DFT results

According to HSE06, a Ga vacancy near the In0.5Ga0.5As(110)/Al2O3 interface (9.1 Å toward the In0.5Ga0.5As interior from interface 2, at the lower (110) face of In0.5Ga0.5As against Al2O3, 4 As neighbour shell) (remark: one site in one model; one charge is only metastable; the defect moves or rebonds away from this site; this method missed its lab check; includes rebonding) has a vertical transition level relative to the valence band maximum of In0.5Ga0.5As, q = 0 → -1 of 1.08 eV, a relaxation energy after the vertical transition from charge 0 to -1 of 0.50 eV and a configuration-coordinate difference ΔQ between the 0 and -1 charge states of 24.5 amu^½ Å.